Computed values

compound & case & theory & remark & In, Ga and H hyperfine-induced ESR width (SD of the full spectrum about its centre) [mT] & second-moment width √M_2 of the full In, Ga and H ESR hyperfine envelope omitting the nucleus with the largest share of M_2 [mT] & normalized participation ratio of the spin density (~170-atom cell) \\
\hline
amorphous InGaZnO4 quenched at 3 K/ps & O vacancy (charge +1; the missing O was bonded to 1 Ga and 3 Zn; nearest metals Ga at 1.9 Å, Zn at 2.1 Å, Zn at 2.8 Å, Zn at 3.1 Å and Ga at 3.3 Å) & HSE06 on r2SCAN geometries & not checked against measurements; a learned potential made the glass; it may ionize in a larger cell; this form is never the stable one in HSE06 & 89.7 & 7.9 & 0.026 \\